MnFeCu3Ni3 (space group P-4m2) (on the lattice of MnFePd3Ni3) was studied in PBEsol, where its DOS near EF (about ±0.2 eV) equals 0.954 states/eV per atom, its DOS spin polarization near EF equals -64.25 % and its maximum local spin moment equals 3.642 Bohr magnetons.